LAK on r2SCAN geometries gives an In atom (bonded to 5 O; 3.52 Å from the defect) at interstitial H (charge -1; as H on metal; nearest metals Zn at 1.6 Å, Zn at 2.6 Å, Ga at 2.7 Å, Zn at 3.1 Å and In at 3.1 Å) in low-density amorphous structure of InGaZnO4 at 5.24 grams per cubic centimetre (remark: such values missed their lab check, which had only other elements; a learned potential made the glass; usually not the lowest form at this charge) a quadrupole coupling constant C_Q of ¹¹⁵In of 204 MHz. ωB97M-V//ωB97X-D3(BJ) gives the bimolecular gas-phase exchange SiH(CH3)3 + Zn(C2H5)2 → SiH(CH2CH3)(CH3)2 + Zn(C2H5)(CH3) (remark: not checked against measurements) an activation enthalpy at 298 K relative to the separated reactants on the singlet surface of 185.7 kJ/mol. harmonic transition-state theory on r2SCAN+rVV10//rev-vdW-DF2 gives the surface step MoCl5* + Si* ⟶ MoCl4* + SiCl* on Mo5Si3(110) terminated by Si (remark: the same calculation in rev-vdW-DF2 missed its lab check on barriers; a bond is so stretched that an adsorbate may be little more than its pieces; further bonds break past the saddle) a log10 of the backward rate constant in site⁻¹ s⁻¹ at 300 °C and unit coverages of -7.0. r²SCAN gives Mg solute atom at the [001] symmetric tilt Σ5 (210) grain boundary in face-centred cubic Cu (one solute atom per 0.86 nm²) (remark: not checked against measurements) a surface segregation energy from a substitutional site in bulk Cu, solute at its most stable site on either fracture surface (negative if bound) of -0.95 eV. transition-state theory on optB88-vdW//r2SCAN+rVV10 predicts that the reaction N-[C4H8O]* + Hf(MeCp)2Me(OMe) → N-Hf(MeCp)2(OMe)* + [C4H8O]Me* (Hf(MeCp)2Me(OMe) = methoxo(methyl)bis(methylcyclopentadienyl)hafnium) at a full inhibitor layer of butanal (bound by butanal → C4H8O*; 0.9 per nm²) on amorphous Si3N4 with 4.3 NH2 and 4.3 NH per nm² (1.16 nm² cell, gas at 10 Pa) (remark: not checked against measurements; a structure isn't fully relaxed; from a constrained structure, not a true saddle; its edge-sharing tetrahedra may be unusually reactive; one patch of a glass that a learned potential made; the final products' energy is unknown; the slab has a lower form; with estimated vibrations) has a log10 of the net turnover frequency in s⁻¹ at 150 °C, neglecting competing reactions of -42.6, a log10 of the net turnover frequency in s⁻¹ at 250 °C, neglecting competing reactions of -34.6 and a log10 of the net turnover frequency in s⁻¹ at 350 °C, neglecting competing reactions of -29.8. r²SCAN predicts that the Cd_Ga defect in GaN (net spin 1 μB at charge 0 and 0 μB at charge -1) has a ΔQ (0/-1) of 0.60 amu^½ Å and a peak atomic displacement for the 0/-1 charge-state pair of 0.03 Å. r²SCAN predicts that a Zn atom (bonded to 4 O; 3.64 Å from the defect) at interstitial H (charge -1; as a hydroxyl; nearest metals Ga at 2.5 Å, Zn at 2.7 Å, In at 2.8 Å, Ga at 3.4 Å and Zn at 3.6 Å) in non-crystalline In–Ga–Zn oxide with [In]:[Ga]:[Zn] = 1:1:4 (remark: such values missed their lab check; a learned potential made the glass; metals trap two of the electrons, and in HSE06 such forms are almost never as stable as charge +1; includes a lasting rearrangement of the glass) has an electric quadrupole interaction constant C_Q(⁶⁷Zn) of -17.8 MHz and an electric field gradient asymmetry parameter of 0.18. r2SCAN-D4//ωB97X-D3(BJ) predicts that gaseous MoBr2(CO)4 (name: dibromotetracarbonylmolybdenum) (remark: the singlet is spin-contaminated, so the true gap is probably about twice this) has a singlet–triplet splitting ΔEST (singlet minus triplet, no ZPE) of 0.21 eV. r2SCAN+rVV10 predicts that a single Co adatom on monolayer h-BN has a shortest interatomic distance to B at the equilibrium adsorption site (lowest in energy) of 2.34 Å, a had at the global-minimum site (zero at the clean surface's outermost atom) of 1.80 Å, a q_Bader at the most stable adsorption site of 0.12 e and an absolute Hirshfeld spin moment of the adatom at its most stable site of 2.78 μ_B. LAK on r2SCAN geometries gives an O atom (bonded to 2 In and 1 Ga; 3.20 Å from the defect) at an O vacancy (charge +2; the missing O was bonded to 3 In and 1 Zn; nearest metals In at 2.4 Å, In at 2.5 Å, In at 2.6 Å, Zn at 2.8 Å and In at 3.5 Å) in non-crystalline In–Ga–Zn oxide with [In]:[Ga]:[Zn] = 3:1:2 (remark: such values missed their lab check; a learned potential made the glass) a ¹⁷O quadrupole coupling C_Q (eQV_zz/h) of 4.79 MHz. transition-state theory on ωB97M-V//r2SCAN+rVV10 predicts that the reaction O-H* + SiH3Me → O-SiH2Me* + H2 (SiH3Me = methylsilane) on methylated amorphous SiO2 (a model of SiOCH), with 2.8 Si-CH3 and 1.4 OH per nm² (1.45 nm² cell, gas at 10 Pa) (remark: not checked against measurements; one patch of a glass that a learned potential made; the slab may have a lower form) has a log10(k_des/s⁻¹) of the gaseous product at 250 °C of 12.6. rev-vdW-DF2//r2SCAN+rVV10 gives the reaction Hf(NMe2)4 → C8H23HfN4* + H* (by C-H scission; Hf(NMe2)4 = tetrakis(dimethylamido)hafnium) at a full inhibitor layer of acetic acid (bound by AcOH → C2H3O2* + ½ H2; 7.6 per nm²) on clean ruthenium (0001) surface (1.57 nm² cell) (remark: not checked against measurements; a product has no bond to the surface, and might desorb; the inhibitors move aside, over an unknown barrier) a reaction energy from the separated reactants to the adsorbed products of 1.17 eV. transition-state theory on optB88-vdW//r2SCAN+rVV10 predicts that the reaction MoCl4* + H2 → MoHCl3* + HCl on Si(100)-(2×1), with one H on each dimer atom, carrying the product of Si-H* + MoCl5 → Si-MoCl4* + HCl (1.18 nm² cell, gas at 10 Pa) (remark: not checked against measurements) has a log10 of the net turnover frequency in s⁻¹ at 150 °C, neglecting competing reactions of -8.4, a log10 of the net turnover frequency in s⁻¹ at 250 °C, neglecting competing reactions of -6.3, a log10 of the net turnover frequency in s⁻¹ at 350 °C, neglecting competing reactions of -4.9 and a log10 of the net turnover frequency in s⁻¹ at 450 °C, neglecting competing reactions of -3.9. r2SCAN-D4//rev-vdW-DF2 gives solid Ta(dmamp)2(NtBu)Cl (molecular crystal, space group P21/c, 4 formula units per primitive cell) (remark: the same calculation in rev-vdW-DF2 missed its lab check on differences between like compounds) a static energy of sublimation ΔE_sub, phonons and molecular vibrations excluded of 108.0 kJ/mol, an approximate solid-to-gas enthalpy change at 298 K (static energy change − 2RT) of 103.0 kJ/mol and a ΔE_disp (D4 part of the static sublimation energy) of 74.1 kJ/mol. CCSD(T)//ωB97X-D3(BJ) predicts that the gas-phase dissociative electron attachment e⁻ + Ru(acac) → Ru + acac⁻ (acac: acetylacetonato) (remark: not checked against measurements; a ground state's spin is unsure; an atom's spin-orbit lowering may be too small) has a thermodynamic threshold energy at 0 K of 0.57 eV. optB88-vdW//r2SCAN+rVV10 gives the reaction [S]* + Ru(EtCp)2 → EtCp* + [S]Ru(EtCp)* (Ru(EtCp)2 = bis(ethylcyclopentadienyl)ruthenium) at a full inhibitor layer of butanethiol (bound by BuSH → C4H9* + S* + ½ H2; 2.7 per nm²) on bare W(110) (1.48 nm² cell) (remark: not checked against measurements; an unconfirmed saddle) a ΔE‡ relative to the separated reactants of 1.78 eV and an activation barrier relative to the adsorbed state of 2.90 eV. HSE06 gives an O vacancy with 2 neighboring O replaced by 2 N, near the a-Al2O3/a-InGaZn4O7 interface (0.2 Å into the amorphous Al2O3 from interface 1) (remark: one site in one model) a net magnetic moment (spin only) in charge state +2 of 0.00 μ_B. optB88-vdW//rev-vdW-DF2 predicts that H2O adspecies on the Si termination of CoSi2(111) (remark: the same calculation in rev-vdW-DF2 missed its lab check on binding energies) has a Gibbs free energy change on adsorption (harmonic) at 200 °C and 10 Pa of 0.75 eV, a Gibbs free energy change on adsorption (harmonic) at 300 °C and 10 Pa of 0.96 eV and a Gibbs free energy change on adsorption (harmonic) at 400 °C and 10 Pa of 1.17 eV. PBEsol + defect scattering theory gives substitutional N (N_Si) in the off-centre configuration in Ru2Si (Pnma) (remark: not checked against measurements) a direction-averaged residual resistivity per atomic percent in the dilute limit of 32.6 μΩ cm per at.%. RPBE on r2SCAN+rVV10 geometries predicts that lone nickel atom on a free-standing one-layer h-BN membrane with a 21.8° pentagon/heptagon tilt grain boundary of the B-B bonded type (remark: the same calculation in r2SCAN+rVV10 missed its lab check) has a maximum binding energy over all sites, relative to the free atom (positive = bound) of 1.43 eV, an energy at the top of the pass-through barrier, relative to the atom far from the sheet of 0.29 eV, an energy of the lowest-energy site referenced to the adatom on the pristine sheet of -1.00 eV and an energy of the penetration transition state referenced to the adatom on the pristine sheet of 0.72 eV. RPBE//r2SCAN+rVV10 predicts that the reaction AlMe2* → AlMe* + Me* (further dissociation; following AlMe3 → AlMe2* + Me*; the grafted Al is bonded to three Rh of the surface) on pristine Rh(111) surface (0.99 nm² cell) (remark: not checked against measurements; its electronic state is in doubt; r2SCAN+rVV10's magnetism here may be an artefact) has an Ea of 0.04 eV and a reverse barrier of -0.02 eV. transition-state theory on r2SCAN+rVV10 predicts that the reaction [C4H9O3P]H* + Ru(EtCp)2 → [C4H9O3P]Ru(EtCp)* + EtCpH (Ru(EtCp)2 = bis(ethylcyclopentadienyl)ruthenium) at a full inhibitor layer of butylphosphonic acid (bound by BuPO3H2 → PC4H10O3* + ½ H2; 5.9 per nm²) on bare Mo(110) (1.54 nm² cell, gas at 10 Pa) (remark: not checked against measurements; a structure isn't fully relaxed; from a constrained structure, not a true saddle; the final products' energy is unknown; with estimated vibrations) has a log10 of the net turnover frequency in s⁻¹ at 150 °C, neglecting competing reactions of -91.8, a log10 of the net turnover frequency in s⁻¹ at 250 °C, neglecting competing reactions of -74.5 and a log10 of the net turnover frequency in s⁻¹ at 350 °C, neglecting competing reactions of -62.8. RPBE//rev-vdW-DF2 predicts that Mo(OH)Cl4 adsorbed on Si-terminated tetragonal MoSi2(112) (remark: the same calculation in rev-vdW-DF2 missed its lab check) has a formation energy relative to Mo(s), HCl(g), H2O(g) and H2(g) of -2.48 eV. r2SCAN+rVV10 predicts that a surface O atom (bonded to 2 Hf, and to Si of the adsorbate; 0.1 Å above the adsorbate-free surface's top heavy atom) beside reacted SiMe2(NMe2)2 (split into C4H12NSi (on Hf and O) and C2H6N (on Hf)) on bare monoclinic HfO2(-111) (coverage 0.76 per nm²) (remark: other products may be lower) has a smallest bond length d(O–Hf) of 2.12 Å, a longest O–Hf bond length of 2.25 Å and a substrate–adsorbate bond distance d(O–Si) of 1.63 Å. TASK on r2SCAN geometries predicts that 4H-SiC (P63mc) doped with 3.8×10²⁰ cm⁻³ Sn (0.781% of the C sublattice) (periodic array of neutral dopants, site beside 4 Si (hexagonal), at the undoped r2SCAN lattice, site symmetry 3m, no spin-orbit coupling) (remark: not checked against measurements; another form is close in energy, and other methods may prefer it) has a host-core-aligned shift of the valence band maximum (VBM) with doping of -0.069 eV, a Bloch spectral weight of the VB edge of 90 %, a Sn contribution to the valence band maximum of 0.6 %, a shift of the conduction band minimum on doping, referenced to the host atomic cores of -0.027 eV, a Bloch spectral weight of the CB edge of 95 % and a tin character of the conduction band edge of 1.6 %. rev-vdW-DF2 predicts that RuI3 on CsCl-type RuSi(110) terminated by both Ru and Si has a d_min(Ru–Si), adsorbate Ru to surface Si of 2.31 Å, a shortest Ru_ads–Ru_surf distance of 2.85 Å, a d_min(I–Ru), adsorbate I to surface Ru of 2.80 Å and a longest Ru-I bond length in the adsorbate of 2.80 Å. HSE06 predicts that a Hf atom (bonded to 7 O at 2.03 to 2.23 Å; 6.4 Å into the orthorhombic Hf0.5Zr0.5O2 from the interface) in a stack of orthorhombic Hf0.5Zr0.5O2(100)/amorphous SiO2 stack (remark: one small model of the interface; the alloy is an ordered stand-in) has a ground-state intrinsic atomic orbital charge q_IAO of Hf of 1.54 e. RPBE-D3//r2SCAN+rVV10 gives Sn(NMe2)4 adsorbed on hydroxylated anatase TiO2(001), with 4.7 terminal OH per nm² (coverage 0.78 per nm², intact) (remark: not checked against measurements; the real surface's reconstruction is left out) an adsorption energy, negative when adsorption is favourable of -1.32 eV. HSE06 predicts that Ru9Zn7Sb8 (Fm-3m) (r2SCAN structure) has a mean Fermi velocity vF of 4.70 ×10⁵ m/s. LAK on r2SCAN geometries predicts that a Zn atom (bonded to 4 O at 1.89 to 2.13 Å) (the higher in coupling of 2 such) in amorphous GaZnO_x (Ga/Zn = 1/5) (defect-free, quenched sample 1) (remark: such values missed their lab check; a learned potential made the glass) has an electric quadrupole interaction constant C_Q(⁶⁷Zn) of 34.8 MHz. r2SCAN+rVV10 gives the reaction OH* + Hacac → acac* + H2O (Hacac = acetylacetone (enol)) on TiN(111) with a full monolayer of O at the next-layer N lattice sites and 1/3 ML H bonded to O (0.93 nm² cell) a Ti–O bond length of the newly formed bond in the product of 2.16 Å. transition-state theory on HSE06-D3(BJ)//r2SCAN+rVV10 predicts that the reaction O-H* + Si3H8 → O-SiH(SiH3)2* + H2 on amorphous Si2N2O functionalized with NH2 at 1.7/nm², OH at 3.4/nm² and NH at 3.4/nm² (1.18 nm² cell, gas at 10 Pa) (remark: r2SCAN+rVV10 missed its lab check on sticking probabilities; its edge-sharing tetrahedra may be unusually reactive; one patch of a glass that a learned potential made; the slab has a lower form) has a kB T² d ln k/dT for the reaction from the adsorbed state at 250 °C of 1.34 eV, a log10 of the surface reaction rate constant relative to the adsorbed state, k in s⁻¹, T = 250 °C of -0.4, a common logarithm of the rate coefficient for the reverse process (per second) at 250 °C of -5.5 and a log10 of the reactive sticking probability at 250 °C of -11.7.